- Ga-Zn-O in the amorphous phase (Ga:Zn at. ratio 2:1), Ga atom (neighbours O at 1.85, 1.86, 1.99, 2.02 and 2.05 Å; nearest metal Ga at 2.72 Å; 2.43 Å from the defect) at an O vacancy (charge +1; the missing O was bonded to 2 Ga and 1 Zn; nearest metals Ga at 1.9 Å, Zn at 2.3 Å, Ga at 2.4 Å, Ga at 2.9 Å and Ga at 3.3 Å): r2SCAN (remark: not checked against measurements; a learned potential made the glass; this method's Ga and In couplings were 30 to 70% too small in two measured radicals; the isotropic part lacks core polarization; this form is never the stable one in HSE06) ⁶⁹Ga isotropic hyperfine coupling constant 49.8 MHz, smallest-magnitude principal component of the ⁶⁹Ga HFC tensor 46.8 MHz, ⁶⁹Ga hyperfine coupling A_yy (intermediate-magnitude principal value) 46.8 MHz, ⁶⁹Ga hyperfine coupling A_zz (largest-magnitude principal value) 55.7 MHz
- low-density amorphous InGaZnO4 (5.24 g/cm³), Ga atom (neighbours O at 1.81, 1.82 and 1.85 Å; nearest metal Ga at 3.12 Å; 1.74 Å from the defect) with the most spin in its sphere at an O vacancy (charge +1; the missing O was bonded to 2 Ga and 2 Zn; nearest metals Ga at 1.7 Å, Ga at 1.9 Å, Zn at 2.5 Å, Zn at 3.3 Å and Zn at 3.7 Å): r2SCAN (remark: not checked against measurements; a learned potential made the glass; this method's Ga and In couplings were 30 to 70% too small in two measured radicals; the isotropic part lacks core polarization; this form is never the stable one in HSE06) ⁶⁹Ga isotropic hyperfine coupling constant 1016 MHz, smallest-magnitude principal component of the ⁶⁹Ga HFC tensor 960 MHz, ⁶⁹Ga hyperfine coupling A_yy (intermediate-magnitude principal value) 964 MHz, ⁶⁹Ga hyperfine coupling A_zz (largest-magnitude principal value) 1125 MHz
- amorphous Ga-Zn oxide (Ga:Zn = 5:1), Ga atom (neighbours O at 1.82, 1.87, 1.92 and 1.98 Å; nearest metal Ga at 2.84 Å; 1.67 Å from the defect) at an O vacancy (charge +1; the missing O was bonded to 3 Ga; nearest metals Ga at 1.7 Å, Ga at 1.7 Å, Ga at 1.9 Å, Ga at 3.2 Å and Zn at 3.3 Å): HSE06 on r²SCAN geometries (remark: not checked against measurements; a learned potential made the glass; this method's Ga and In couplings were 30 to 70% too small in two measured radicals; the isotropic part lacks core polarization; this form is never the stable one in HSE06) ⁶⁹Ga isotropic hyperfine coupling constant 590 MHz, smallest-magnitude principal component of the ⁶⁹Ga HFC tensor 562 MHz, ⁶⁹Ga hyperfine coupling A_yy (intermediate-magnitude principal value) 564 MHz, ⁶⁹Ga hyperfine coupling A_zz (largest-magnitude principal value) 644 MHz
- amorphous Ga2O3, Ga atom (neighbours O at 1.89 and 1.92 Å; H at 1.58 Å; nearest metal Ga at 3.03 Å; 1.2 Å from the defect) with the most spin in its sphere at an O vacancy holding one H (charge 0; as H on metal; the missing O was bonded to 2 Ga; nearest metals Ga at 1.2 Å, Ga at 2.2 Å, Ga at 3.2 Å, Ga at 3.5 Å and Ga at 3.5 Å): r2SCAN (remark: not checked against measurements; a learned potential made the glass; this method's Ga and In couplings were 30 to 70% too small in two measured radicals; the isotropic part lacks core polarization; this form is never the stable one in HSE06) ⁶⁹Ga isotropic hyperfine coupling constant 1499 MHz, smallest-magnitude principal component of the ⁶⁹Ga HFC tensor 1396 MHz, ⁶⁹Ga hyperfine coupling A_yy (intermediate-magnitude principal value) 1403 MHz, ⁶⁹Ga hyperfine coupling A_zz (largest-magnitude principal value) 1698 MHz
- amorphous Ga-Zn oxide (Ga:Zn = 1:1), Ga atom (neighbours O at 1.87, 1.92, 1.95, 1.95 and 1.97 Å; nearest metal Ga at 2.87 Å; 4.58 Å from the defect) at an O vacancy (charge +1; the missing O was bonded to 3 Ga; nearest metals Ga at 1.6 Å, Ga at 1.9 Å, Ga at 2.7 Å, Zn at 3.2 Å and Zn at 3.2 Å): LAK on r²SCAN geometries (remark: not checked against measurements; a learned potential made the glass; the isotropic part lacks core polarization; this form is never the stable one in HSE06) ⁶⁹Ga isotropic hyperfine coupling constant 26.8 MHz, smallest-magnitude principal component of the ⁶⁹Ga HFC tensor 24.7 MHz, ⁶⁹Ga hyperfine coupling A_yy (intermediate-magnitude principal value) 25.1 MHz, ⁶⁹Ga hyperfine coupling A_zz (largest-magnitude principal value) 30.6 MHz
- amorphous phase of In-Ga-Zn-O with 1:3:2 cation stoichiometry, Ga atom (neighbours O at 1.82, 1.84, 1.87 and 1.89 Å; nearest metal Zn at 2.96 Å; 6.97 Å from the defect) at an O vacancy (charge +1; the missing O was bonded to 2 Ga and 1 Zn; nearest metals Zn at 2.0 Å, Ga at 2.3 Å, Ga at 2.4 Å, Ga at 3.0 Å and In at 3.4 Å): LAK on r²SCAN geometries (remark: not checked against measurements; a learned potential made the glass; the isotropic part lacks core polarization; this form is never the stable one in HSE06) ⁶⁹Ga isotropic hyperfine coupling constant 37.4 MHz, smallest-magnitude principal component of the ⁶⁹Ga HFC tensor 35.0 MHz, ⁶⁹Ga hyperfine coupling A_yy (intermediate-magnitude principal value) 35.8 MHz, ⁶⁹Ga hyperfine coupling A_zz (largest-magnitude principal value) 41.3 MHz
- amorphous phase of In-Ga-Zn-O with 1:4:1 cation stoichiometry, Ga atom (neighbours O at 1.82, 1.82 and 1.91 Å; nearest metal Ga at 3.13 Å; 1.73 Å from the defect) with the most spin in its sphere at an O vacancy (charge +1; the missing O was bonded to 3 Ga; nearest metals Ga at 1.7 Å, Ga at 2.0 Å, Ga at 2.1 Å, Ga at 2.8 Å and Ga at 3.4 Å): HSE06 on r²SCAN geometries (remark: not checked against measurements; a learned potential made the glass; this method's Ga and In couplings were 30 to 70% too small in two measured radicals; the isotropic part lacks core polarization; this form is never the stable one in HSE06) ⁶⁹Ga isotropic hyperfine coupling constant 2034 MHz, smallest-magnitude principal component of the ⁶⁹Ga HFC tensor 1957 MHz, ⁶⁹Ga hyperfine coupling A_yy (intermediate-magnitude principal value) 1960 MHz, ⁶⁹Ga hyperfine coupling A_zz (largest-magnitude principal value) 2185 MHz
- amorphous phase of In-Ga-Zn-O with 1:2:1 cation stoichiometry, Ga atom (neighbours O at 1.90, 1.94, 1.96, 1.99 and 2.09 Å; nearest metal In at 2.87 Å; 3.3 Å from the defect) at interstitial H (charge 0; as H on metal; nearest metals Zn at 1.7 Å, Ga at 2.5 Å, Ga at 2.8 Å, Ga at 2.9 Å and In at 2.9 Å): HSE06 on r²SCAN geometries (remark: a learned potential made the glass; this method's Ga and In couplings were 30 to 70% too small in two measured radicals; the isotropic part lacks core polarization; this form is never the stable one in HSE06) ⁶⁹Ga isotropic hyperfine coupling constant -18.8 MHz, smallest-magnitude principal component of the ⁶⁹Ga HFC tensor -17.8 MHz, ⁶⁹Ga hyperfine coupling A_yy (intermediate-magnitude principal value) -19.1 MHz, ⁶⁹Ga hyperfine coupling A_zz (largest-magnitude principal value) -19.5 MHz
- In-Ga-O in the amorphous phase (In:Ga at. ratio 1:5), Ga atom (neighbours O at 1.88, 1.93, 1.93, 1.97 and 2.10 Å; nearest metal In at 3.11 Å; 7.08 Å from the defect) at an O vacancy holding one H (charge 0; as H on metal; the missing O was bonded to 3 Ga; nearest metals Ga at 1.8 Å, Ga at 1.8 Å, Ga at 2.4 Å, Ga at 3.4 Å and Ga at 3.5 Å): HSE06 on r²SCAN geometries (remark: not checked against measurements; a learned potential made the glass; this method's Ga and In couplings were 30 to 70% too small in two measured radicals; the isotropic part lacks core polarization; this form is never the stable one in HSE06) ⁶⁹Ga isotropic hyperfine coupling constant 27.4 MHz, smallest-magnitude principal component of the ⁶⁹Ga HFC tensor 25.8 MHz, ⁶⁹Ga hyperfine coupling A_yy (intermediate-magnitude principal value) 26.0 MHz, ⁶⁹Ga hyperfine coupling A_zz (largest-magnitude principal value) 30.2 MHz
- amorphous phase of In-Ga-Zn-O with 2:3:1 cation stoichiometry, Ga atom (neighbours O at 1.88, 1.88 and 1.88 Å; nearest metal Ga at 3.01 Å; 2.19 Å from the defect) with the most spin in its sphere at an O vacancy (charge +1; the missing O was bonded to 2 Ga and 1 Zn; nearest metals Ga at 1.8 Å, Zn at 2.1 Å, Ga at 2.2 Å, Zn at 2.8 Å and Ga at 3.2 Å): HSE06 on r²SCAN geometries (remark: not checked against measurements; a learned potential made the glass; it may ionize in a larger cell; this method's Ga and In couplings were 30 to 70% too small in two measured radicals; the isotropic part lacks core polarization; this form is never the stable one in HSE06) ⁶⁹Ga isotropic hyperfine coupling constant 2811 MHz, smallest-magnitude principal component of the ⁶⁹Ga HFC tensor 2748 MHz, ⁶⁹Ga hyperfine coupling A_yy (intermediate-magnitude principal value) 2749 MHz, ⁶⁹Ga hyperfine coupling A_zz (largest-magnitude principal value) 2937 MHz